At the PW91 level, neutral Co on the Pd site (Co$_\text{Pd}$) (site 1 of 2) in RuCoPd$_{2}$Si$_{8}$ (P2/m, #10) (24 atoms/cell) shows a density of states within about 0.4 eV of the Fermi level of 0.325 states/eV per atom. According to PBEsol, an ordered Ta$_{0.5}$Nb$_{0.5}$P(110) slab (Pmm2, #25) (8.2 Å thick film) has a density of states within about 0.2 eV of the Fermi level of 0.409 states/eV per atom. At the RPBE level, a sheet of GaS shows an ionization potential of 6.23 eV. At the LDA level, a neutral Te monovacancy (V$_\text{Te}$) (10-fold site) in BaTiTe$_{2}$H$_{2}$ (Pmm2, #25) (+0.75% biaxial strain in the (100) plane of the ordered structure, 24-atom supercell) shows a calculated gap between filled and empty levels of 0.069 eV. At the PET-OMat-S (machine-learned potential) level, Fe$_{2}$ZrSi$_{2}$ (I4/mmm, #139) shows a formation energy of -0.66 eV per atom. According to PET-OMat-S (machine-learned potential), ordered AlP$_{0.5}$As$_{0.5}$ (R3m, #160) (remark: without LO-TO splitting) has a highest zone-center phonon frequency of 408 cm⁻¹. At the SCAN level, an ordered Ge$_{0.5}$Si$_{0.5}$O$_{2}$(001) slab (P2$_{1}$/c, #14) (4.7 Å thick film) shows an ionization potential of 7.74 eV. According to LDA, NbCoPb (F-43m) (remark: doubtful: it includes the strain energy of another functional's geometry) has a formation energy of -0.06 eV per atom.